Calculated properties

amorphous 1:4:1 indium-gallium-zinc oxide, O atom (bonded to 1 In and 2 Ga; 2.95 Å from the defect) at an O vacancy holding one H (charge -1; as H on metal; the missing O was bonded to 1 In and 2 Ga; nearest metals Ga at 1.5 Å, In at 1.6 Å, Ga at 2.3 Å, Ga at 3.3 Å and Zn at 3.6 Å)
functional: DFT (r2SCAN)
remark: such values missed their lab check; a learned potential made the glass; metals trap two of the electrons, and in HSE06 such forms are almost never as stable as charge +1
quadrupole coupling C_Q of ¹⁷O: 6.15 MHz
field-gradient asymmetry η: 0.44

amorphous gallium-zinc oxide (1:2 Ga:Zn), O atom (bonded to 3 Ga and 1 Zn at 1.88 to 2.10 Å), quenched structure 2, no defects
functional: HSE06 on r2SCAN geometries
remark: such values missed their lab check; a learned potential made the glass
quadrupole coupling C_Q of ¹⁷O: 2.23 MHz

A-type La₂O₃, Re substitutional on La, μ_i = μ_i(pure element) for every species
functional: rev-vdW-DF2 with HSE06 band edges
remark: not checked against measurements
formation energy with Fermi level in mid gap: 7.18 eV
most stable charge with Fermi level in mid gap: 2 e

rock-salt ScAs [Fm-3m], r2SCAN structure
functional: hybrid DFT (HSE06)
mean Fermi velocity: 7.85 ×10⁵ m/s

surface-bound SiH₄ on silicon-terminated NbSi₂(101̄2)
functional: detailed balance with unit sticking on optB88-vdW//rev-vdW-DF2
remark: the same calculation in rev-vdW-DF2 missed its lab check on binding energies; some starts fell apart, so it may be short-lived
log10 of the desorption rate constant in s⁻¹ (200 °C): 9.1
log10 of the desorption rate constant in s⁻¹ (300 °C): 10.3
log10 of the desorption rate constant in s⁻¹ (400 °C): 11.1

the aqueous oxidation of the Ge-Si bond of GeH-Si at a corner of a ten-atom cage cut from silicon and capped with H, as on a (111) face, with Si elsewhere (a cluster model of SiGe) by H2O2, 3 further explicit waters, etchant at 1 mol/L, multistep oxidation
functional: ωB97M-V/SMD//B3LYP-D4
remark: this method missed its lab check
electronic energy of the reactant complex relative to the separated reactants: -25.2 kJ/mol
electronic energy of the first transition state relative to the separated reactants (Si-O forms and 2 H transfers): 45.0 kJ/mol
electronic energy of the intermediate relative to the separated reactants (with the bond whole): 42.6 kJ/mol
electronic energy of the second transition state relative to the separated reactants (Ge-O forms, Ge-Si breaks, O-O breaks and 2 H transfers): 71.3 kJ/mol
electronic energy of the product complex relative to the separated reactants: -431.5 kJ/mol

elementary step Al(CH₃CH(CH₂)CH₃)Cl* → CH₃CH(CH₂)CH₃* + AlCl* over NiAl(110) (Al/Ni-terminated)
functional: harmonic transition-state theory on optB88-vdW//rev-vdW-DF2
remark: the same calculation in rev-vdW-DF2 missed its lab check on barriers
log10 of the forward rate constant in s⁻¹ (200 °C): 4.5
log10 of the forward rate constant in s⁻¹ (300 °C): 5.8
log10 of the forward rate constant in s⁻¹ (400 °C): 6.8
log10 of the backward rate constant in s⁻¹ (300 °C, per site at unit coverages): 11.4

the gas-phase reaction CH3CH2OH + Si(OCH3)(OSiH3)3 → Si(OH)(OSiH3)3 + CH3CH2OCH3, second reactant: a molecular model of a methoxy group; surface modeled: silica
functional: transition-state theory with Eckart tunneling on PW6B95-D3(BJ)//ωB97X-D3(BJ)
remark: not checked against measurements
log10 of the rate constant in cm³ molecule⁻¹ s⁻¹ (100 °C, high-pressure limit): -53.3
log10 of the rate constant in cm³ molecule⁻¹ s⁻¹ (200 °C, high-pressure limit): -45.3
log10 of the rate constant in cm³ molecule⁻¹ s⁻¹ (300 °C, high-pressure limit): -40.1
log10 of the rate constant in cm³ molecule⁻¹ s⁻¹ (400 °C, high-pressure limit): -36.3